First-principles data

Task: estimate the r2SCAN meta-GGA result for Ba₂MgAgAl₄ (space group C2/m) (ε_[010] = +1.6%, uniaxial) (remark: doubtful: the k-mesh, or the interpolation on it, may be too coarse).
Answer: shortest center-to-vertex distance in the Ag coordination polyhedron 2.655 Å and longest Ag–X distance (X = first-shell neighbor) 2.691 Å